Compound & Space group & Method & Remark & net magnetic moment μ [μB per atom] \\
\hline
Li2V2O5 & C2/m & DFT (r2SCAN) & the magnetic order is undecided & 0.22 \\
EuTl₃ & #12 & DFT (r2SCAN) & - & 0.00 \\
Eu₂ScTaN₄ & #10 & DFT (r2SCAN) & - & 0.00 \\
NaFe₂F₆ & #8 & r²SCAN+rVV10 & - & 0.00 \\
AcCl₂F & #194 & optB86b-vdW & - & 0.00 \\
Lu2Mn3Fe & Ama2 & DFT (r2SCAN) & - & 0.00 \\
BaNi₂P₄ & #64 & DFT (r2SCAN) & - & 0.00 \\
LuPt₂Ge₂ & #129 & DFT (r2SCAN) & - & 0.00 \\
Co₃Cr₂F₁₅ & #15 & r²SCAN+U & - & 0.00 \\
Li₂Lu₂FeO₅ & #12 & r²SCAN+U & - & 0.00 \\
K₂SnF₆ (potassium hexafluorostannate) & #225 & DFT (r2SCAN) & - & 0.00 \\
RbCrBrCl₂ & #72 & r²SCAN+U+rVV10 & - & 0.80 \\